Relaxed structures from a DFT study of CH3OH adsorbed on Ru(0001) precovered with 1.3 (Cp) per nm²

They can include metastable forms and reference structures, such as a clean host or a free molecule. Learned potentials proposed many of the starting structures, and made any amorphous part.

A slab (C11H14ORu100), relaxed in rev-vdW-DF2 with the first 50 atoms held:
126
Lattice="13.5531 0 0 -6.7765 11.7373 0 0 0 25" pbc="T T F"
Ru 0 1.565 6
Ru 2.711 1.565 6
Ru 5.421 1.565 6
Ru 8.132 1.565 6
Ru 10.842 1.565 6
Ru -1.355 3.912 6
Ru 1.355 3.912 6
Ru 4.066 3.912 6
Ru 6.777 3.912 6
Ru 9.487 3.912 6
Ru -2.711 6.26 6
Ru 0 6.26 6
Ru 2.711 6.26 6
Ru 5.421 6.26 6
Ru 8.132 6.26 6
Ru -4.066 8.607 6
Ru -1.355 8.607 6
Ru 1.355 8.607 6
Ru 4.066 8.607 6
Ru 6.776 8.607 6
Ru -5.421 10.955 6
Ru -2.711 10.955 6
Ru 0 10.955 6
Ru 2.711 10.955 6
Ru 5.421 10.955 6
Ru 1.355 0.782 8.138
Ru 4.066 0.782 8.138
Ru 6.777 0.782 8.138
Ru 9.487 0.782 8.138
Ru 12.198 0.782 8.138
Ru 0 3.13 8.138
Ru 2.711 3.13 8.138
Ru 5.421 3.13 8.138
Ru 8.132 3.13 8.138
Ru 10.843 3.13 8.138
Ru -1.355 5.477 8.138
Ru 1.355 5.477 8.138
Ru 4.066 5.477 8.138
Ru 6.777 5.477 8.138
Ru 9.487 5.477 8.138
Ru -2.711 7.825 8.138
Ru 0 7.825 8.138
Ru 2.711 7.825 8.138
Ru 5.421 7.825 8.138
Ru 8.132 7.825 8.138
Ru -4.066 10.172 8.138
Ru -1.355 10.172 8.138
Ru 1.355 10.172 8.138
Ru 4.066 10.172 8.138
Ru 6.777 10.172 8.138
Ru -0.002 1.563 10.286
Ru 2.704 1.57 10.271
Ru 5.425 1.566 10.262
Ru 8.132 1.564 10.273
Ru 10.84 1.565 10.282
Ru -1.356 3.917 10.271
Ru 1.357 3.917 10.279
Ru 4.059 3.918 10.257
Ru 6.775 3.909 10.27
Ru 9.487 3.913 10.284
Ru -2.717 6.264 10.276
Ru 0.003 6.259 10.261
Ru 2.714 6.26 10.271
Ru 5.421 6.26 10.274
Ru 8.128 6.259 10.286
Ru -4.071 8.609 10.281
Ru -1.363 8.611 10.281
Ru 1.355 8.605 10.277
Ru 4.069 8.61 10.282
Ru 6.775 8.611 10.272
Ru -5.427 10.957 10.264
Ru -2.71 10.965 10.276
Ru 0.004 10.956 10.256
Ru 2.709 10.957 10.27
Ru 5.421 10.952 10.273
Ru 1.323 0.771 12.336
Ru 9.508 0.771 12.34
Ru 12.193 0.784 12.341
Ru 0.014 3.083 12.326
Ru 2.684 3.136 12.331
Ru 8.17 3.123 12.32
Ru 10.839 3.093 12.332
Ru 4.088 5.492 12.33
Ru 6.756 5.501 12.327
Ru 2.758 7.837 12.327
Ru 5.425 7.819 12.347
Ru 8.117 7.842 12.336
Ru -2.755 7.87 12.333
Ru -4.079 10.155 12.332
Ru -1.351 10.166 12.319
Ru 1.385 10.183 12.325
Ru 4.063 10.176 12.34
Ru 6.783 10.171 12.343
Ru 4.048 0.773 12.369
Ru 6.788 0.774 12.437
Ru 5.436 3.145 12.369
Ru -1.347 5.458 12.354
Ru 1.368 5.473 12.43
Ru 9.466 5.473 12.379
Ru 0.017 7.843 12.357
C -1.082 6.857 14.442
C 5.908 0.351 14.544
C 4.457 0.61 14.507
C 6.595 1.61 14.543
C 4.288 2.042 14.456
C 5.591 2.693 14.486
C 0.54 5.167 14.548
C -0.912 5.42 14.489
C 1.22 6.426 14.547
C 0.217 7.502 14.491
O 9.448 5.697 14.674
H 8.823 6.458 14.66
H -2.015 7.355 14.724
H 3.364 2.547 14.753
H 2.229 6.579 14.932
H 7.594 1.748 14.957
H 5.73 3.641 15.009
H 0.958 4.246 14.955
H -1.638 4.761 14.965
H 0.376 8.466 14.977
H -0.445 11.169 14.951
H -3.05 11.676 14.959
H 7.89 4.39 15.21
H 9.564 3.783 15.396
C 8.913 4.657 15.521
H 8.922 4.995 16.568

A slab (C11H14ORu100), relaxed in rev-vdW-DF2 with the first 50 atoms held:
126
Lattice="13.5531 0 0 -6.7765 11.7373 0 0 0 25" pbc="T T F"
Ru 0 1.565 6
Ru 2.711 1.565 6
Ru 5.421 1.565 6
Ru 8.132 1.565 6
Ru 10.842 1.565 6
Ru -1.355 3.912 6
Ru 1.355 3.912 6
Ru 4.066 3.912 6
Ru 6.777 3.912 6
Ru 9.487 3.912 6
Ru -2.711 6.26 6
Ru 0 6.26 6
Ru 2.711 6.26 6
Ru 5.421 6.26 6
Ru 8.132 6.26 6
Ru -4.066 8.607 6
Ru -1.355 8.607 6
Ru 1.355 8.607 6
Ru 4.066 8.607 6
Ru 6.776 8.607 6
Ru -5.421 10.955 6
Ru -2.711 10.955 6
Ru 0 10.955 6
Ru 2.711 10.955 6
Ru 5.421 10.955 6
Ru 1.355 0.782 8.138
Ru 4.066 0.782 8.138
Ru 6.777 0.782 8.138
Ru 9.487 0.782 8.138
Ru 12.198 0.782 8.138
Ru 0 3.13 8.138
Ru 2.711 3.13 8.138
Ru 5.421 3.13 8.138
Ru 8.132 3.13 8.138
Ru 10.843 3.13 8.138
Ru -1.355 5.477 8.138
Ru 1.355 5.477 8.138
Ru 4.066 5.477 8.138
Ru 6.777 5.477 8.138
Ru 9.487 5.477 8.138
Ru -2.711 7.825 8.138
Ru 0 7.825 8.138
Ru 2.711 7.825 8.138
Ru 5.421 7.825 8.138
Ru 8.132 7.825 8.138
Ru -4.066 10.172 8.138
Ru -1.355 10.172 8.138
Ru 1.355 10.172 8.138
Ru 4.066 10.172 8.138
Ru 6.777 10.172 8.138
Ru 0.005 10.956 10.245
Ru -0.003 1.564 10.285
Ru 2.709 1.567 10.282
Ru 5.423 1.564 10.27
Ru 8.13 1.568 10.277
Ru 10.843 1.565 10.281
Ru -1.357 3.918 10.267
Ru 1.361 3.917 10.27
Ru 4.061 3.914 10.268
Ru 6.775 3.912 10.27
Ru 9.482 3.916 10.277
Ru -2.721 6.263 10.282
Ru 0.004 6.254 10.259
Ru 2.713 6.26 10.266
Ru 5.423 6.264 10.279
Ru 8.126 6.259 10.283
Ru -4.073 8.609 10.281
Ru -1.366 8.608 10.27
Ru 1.356 8.604 10.277
Ru 4.068 8.608 10.281
Ru 6.771 8.607 10.271
Ru -5.427 10.959 10.273
Ru -2.714 10.962 10.262
Ru 2.715 10.958 10.273
Ru 5.419 10.954 10.271
Ru 1.327 0.792 12.335
Ru 9.517 0.789 12.335
Ru 12.195 0.782 12.343
Ru 0.007 3.09 12.322
Ru 2.708 3.142 12.328
Ru 8.142 3.131 12.325
Ru 10.839 3.099 12.326
Ru 5.413 3.165 12.33
Ru 4.088 5.468 12.335
Ru 6.75 5.484 12.334
Ru -2.766 7.845 12.327
Ru 0.015 7.829 12.339
Ru 2.754 7.838 12.326
Ru 5.421 7.825 12.347
Ru 8.115 7.843 12.336
Ru -4.097 10.155 12.33
Ru -1.372 10.182 12.346
Ru 1.401 10.173 12.327
Ru 4.06 10.18 12.34
Ru 6.779 10.171 12.34
Ru 4.044 0.803 12.427
Ru 6.791 0.793 12.389
Ru -1.35 5.457 12.356
Ru 1.367 5.473 12.431
Ru 9.457 5.469 12.384
C -1.103 6.823 14.425
C 6.275 0.986 14.51
C 4.811 1.177 14.538
C -0.915 5.39 14.492
C 1.205 6.419 14.537
C 0.191 7.486 14.468
C -1.538 10.589 14.464
C -0.262 11.301 14.453
C -2.587 11.623 14.517
C 0.539 5.153 14.55
O 9.402 5.653 14.68
H 8.739 6.382 14.668
H -2.046 7.305 14.707
H 0.682 10.844 14.766
H 2.21 6.585 14.928
H -3.588 11.426 14.904
H 6.969 1.682 14.983
H 4.343 2.071 14.951
H 0.971 4.239 14.957
H -1.636 4.724 14.966
H 0.339 8.442 14.975
H -1.658 9.644 15
H 7.905 4.255 15.17
H 9.605 3.739 15.389
C 8.905 4.575 15.507
H 8.874 4.904 16.556

A slab (C11H14ORu100), relaxed in rev-vdW-DF2 with the first 50 atoms held:
126
Lattice="13.5531 0 0 -6.7765 11.7373 0 0 0 25" pbc="T T F"
Ru 0 1.565 6
Ru 2.711 1.565 6
Ru 5.421 1.565 6
Ru 8.132 1.565 6
Ru 10.842 1.565 6
Ru -1.355 3.912 6
Ru 1.355 3.912 6
Ru 4.066 3.912 6
Ru 6.777 3.912 6
Ru 9.487 3.912 6
Ru -2.711 6.26 6
Ru 0 6.26 6
Ru 2.711 6.26 6
Ru 5.421 6.26 6
Ru 8.132 6.26 6
Ru -4.066 8.607 6
Ru -1.355 8.607 6
Ru 1.355 8.607 6
Ru 4.066 8.607 6
Ru 6.776 8.607 6
Ru -5.421 10.955 6
Ru -2.711 10.955 6
Ru 0 10.955 6
Ru 2.711 10.955 6
Ru 5.421 10.955 6
Ru 1.355 0.782 8.138
Ru 4.066 0.782 8.138
Ru 6.777 0.782 8.138
Ru 9.487 0.782 8.138
Ru 12.198 0.782 8.138
Ru 0 3.13 8.138
Ru 2.711 3.13 8.138
Ru 5.421 3.13 8.138
Ru 8.132 3.13 8.138
Ru 10.843 3.13 8.138
Ru -1.355 5.477 8.138
Ru 1.355 5.477 8.138
Ru 4.066 5.477 8.138
Ru 6.777 5.477 8.138
Ru 9.487 5.477 8.138
Ru -2.711 7.825 8.138
Ru 0 7.825 8.138
Ru 2.711 7.825 8.138
Ru 5.421 7.825 8.138
Ru 8.132 7.825 8.138
Ru -4.066 10.172 8.138
Ru -1.355 10.172 8.138
Ru 1.355 10.172 8.138
Ru 4.066 10.172 8.138
Ru 6.777 10.172 8.138
Ru 1.355 8.605 10.248
Ru -0.002 1.569 10.278
Ru 2.716 1.563 10.271
Ru 5.426 1.572 10.271
Ru 8.137 1.569 10.282
Ru 10.843 1.565 10.279
Ru -1.357 3.913 10.278
Ru 1.354 3.914 10.282
Ru 4.072 3.917 10.271
Ru 6.778 3.915 10.279
Ru 9.487 3.917 10.278
Ru -2.714 6.256 10.278
Ru 0 6.255 10.277
Ru 2.713 6.261 10.276
Ru 5.419 6.262 10.276
Ru 8.137 6.26 10.278
Ru -4.068 8.607 10.268
Ru -1.359 8.609 10.278
Ru 4.064 8.605 10.271
Ru 6.778 8.608 10.27
Ru -5.422 10.947 10.271
Ru -2.719 10.956 10.26
Ru 0.001 10.96 10.264
Ru 2.715 10.959 10.259
Ru 5.421 10.954 10.284
Ru 1.313 0.799 12.323
Ru 6.811 0.825 12.333
Ru 9.468 0.799 12.327
Ru 12.236 0.783 12.327
Ru 0.025 3.134 12.335
Ru 2.705 3.148 12.331
Ru 8.11 3.13 12.334
Ru 5.434 3.164 12.34
Ru 1.351 5.447 12.336
Ru 4.074 5.444 12.335
Ru -1.332 5.494 12.336
Ru 6.781 5.477 12.34
Ru 9.475 5.496 12.339
Ru -2.714 7.776 12.327
Ru -0.017 7.788 12.326
Ru 5.456 7.813 12.328
Ru 8.118 7.812 12.338
Ru -1.36 10.158 12.343
Ru 1.372 10.177 12.343
Ru 6.791 10.171 12.329
Ru 4.055 0.802 12.359
Ru 10.84 3.125 12.379
Ru 2.718 7.803 12.407
Ru -4.073 10.164 12.433
Ru 4.095 10.178 12.416
C -1.634 11.587 14.431
C 3.829 0.458 14.495
C 3.286 8.167 14.524
C 1.9 8.548 14.483
C 4.086 9.411 14.53
C -3.209 9.852 14.544
C 1.796 10.012 14.457
C -1.765 10.141 14.475
C 3.177 10.521 14.497
C -3.922 11.093 14.552
H 6.058 0.386 14.71
O 10.995 3.054 14.65
H -1.644 3.409 14.724
H 1.09 7.899 14.827
H -3.606 8.917 14.941
H -4.931 11.217 14.945
H 3.426 11.52 14.863
H 3.651 1.424 14.97
H 3.642 7.237 14.968
H -1.031 9.499 14.966
H 5.089 9.462 14.954
H 1.004 10.527 15.009
H 10.112 4.893 15.188
H 9.099 3.423 15.33
C 10.105 3.832 15.486
H 10.406 3.719 16.539

A slab (C11H14ORu100), relaxed in rev-vdW-DF2 with the first 50 atoms held:
126
Lattice="13.5531 0 0 -6.7765 11.7373 0 0 0 25" pbc="T T F"
Ru 0 1.565 6
Ru 2.711 1.565 6
Ru 5.421 1.565 6
Ru 8.132 1.565 6
Ru 10.842 1.565 6
Ru -1.355 3.912 6
Ru 1.355 3.912 6
Ru 4.066 3.912 6
Ru 6.777 3.912 6
Ru 9.487 3.912 6
Ru -2.711 6.26 6
Ru 0 6.26 6
Ru 2.711 6.26 6
Ru 5.421 6.26 6
Ru 8.132 6.26 6
Ru -4.066 8.607 6
Ru -1.355 8.607 6
Ru 1.355 8.607 6
Ru 4.066 8.607 6
Ru 6.776 8.607 6
Ru -5.421 10.955 6
Ru -2.711 10.955 6
Ru 0 10.955 6
Ru 2.711 10.955 6
Ru 5.421 10.955 6
Ru 1.355 0.782 8.138
Ru 4.066 0.782 8.138
Ru 6.777 0.782 8.138
Ru 9.487 0.782 8.138
Ru 12.198 0.782 8.138
Ru 0 3.13 8.138
Ru 2.711 3.13 8.138
Ru 5.421 3.13 8.138
Ru 8.132 3.13 8.138
Ru 10.843 3.13 8.138
Ru -1.355 5.477 8.138
Ru 1.355 5.477 8.138
Ru 4.066 5.477 8.138
Ru 6.777 5.477 8.138
Ru 9.487 5.477 8.138
Ru -2.711 7.825 8.138
Ru 0 7.825 8.138
Ru 2.711 7.825 8.138
Ru 5.421 7.825 8.138
Ru 8.132 7.825 8.138
Ru -4.066 10.172 8.138
Ru -1.355 10.172 8.138
Ru 1.355 10.172 8.138
Ru 4.066 10.172 8.138
Ru 6.777 10.172 8.138
Ru -2.711 10.953 10.248
Ru -0.008 1.566 10.259
Ru 2.712 1.571 10.264
Ru 5.427 1.569 10.252
Ru 8.132 1.564 10.297
Ru 10.84 1.556 10.268
Ru -1.35 3.908 10.276
Ru 1.361 3.919 10.272
Ru 4.071 3.917 10.287
Ru 6.779 3.915 10.279
Ru 9.489 3.916 10.29
Ru -2.714 6.26 10.279
Ru 0.006 6.262 10.27
Ru 2.71 6.263 10.276
Ru 5.422 6.265 10.268
Ru 8.13 6.258 10.264
Ru -4.064 8.605 10.275
Ru -1.354 8.607 10.277
Ru 1.355 8.606 10.276
Ru 4.068 8.607 10.276
Ru 6.773 8.605 10.283
Ru -5.424 10.954 10.278
Ru -0.002 10.952 10.273
Ru 2.713 10.957 10.274
Ru 5.419 10.951 10.267
Ru 1.358 0.766 12.338
Ru 4.083 0.784 12.34
Ru 9.513 0.762 12.329
Ru 10.825 3.144 12.316
Ru 2.746 3.171 12.333
Ru 5.403 3.166 12.328
Ru -1.36 5.494 12.33
Ru 1.365 5.508 12.34
Ru 4.065 5.479 12.341
Ru 6.766 5.501 12.328
Ru 9.494 5.502 12.333
Ru -2.716 7.791 12.334
Ru 0.007 7.79 12.333
Ru 2.719 7.823 12.34
Ru 5.423 7.822 12.346
Ru 8.142 7.823 12.344
Ru -4.081 10.135 12.325
Ru 6.77 10.126 12.326
Ru 1.387 10.153 12.326
Ru 4.048 10.162 12.337
Ru 6.798 0.768 12.399
Ru 12.191 0.774 12.44
Ru -0.011 3.144 12.367
Ru 8.159 3.145 12.379
Ru -1.351 10.144 12.414
C 1.1 2.162 14.433
C 6.782 0.047 14.52
C 13.112 0.396 14.534
C 4.468 0.544 14.454
C 0.995 0.714 14.469
C 5.82 1.112 14.478
C -0.225 2.747 14.5
C -0.738 10.506 14.528
C -2.14 10.821 14.493
C 12.375 1.622 14.557
H 7.824 4.386 14.596
H 2.005 2.713 14.713
O 7.984 3.415 14.673
H 6.033 2.127 14.817
H 1.739 0.077 14.95
H -2.916 10.14 14.852
H 5.959 11.187 14.924
H 7.778 0.144 14.953
H 3.663 1.033 15.008
H 11.378 1.714 14.98
H -0.414 3.703 14.991
H -0.334 9.592 14.964
H 10.002 3.693 15.196
H 9.259 2.1 15.58
C 9.095 3.185 15.564
H 8.839 3.539 16.574
